At the DFT-LDA level, wurtzite-type GaN with calcium substituted on 8.33% and titanium on 8.33% of the cation sites (fully relaxed Ga40Ca4Ti4N48 supercell, one special quasi-random structure) (remark: not checked against measurements) shows a lattice constant a of 3.212 Å and a lattice constant c of 5.162 Å. At the r²SCAN+rVV10 level, a w-Al0.67Sc0.33N(0001) parallel-plate capacitor (TiN(001) plates, shorted, V = 0) (ordered-alloy slab of 8 cation planes, minority cations forming zigzag chains, NaCl-structure TiN strained to fit the slab, abrupt single-domain approximation, interface where the polarization points out of the slab) (remark: not checked against measurements; the electrode is strained by up to 5.6%) shows a distance from the film's outermost cations to the electrode's first plane of 2.31 Å, a buckling of the electrode's first plane of 0.44 Å, a Bader charge of the nearer half of the electrode of -3.42 e/nm², a mean Bader charge of the film's outermost N of -2.23 e and a greatest height of the film's N beyond its outermost cations of -0.37 Å.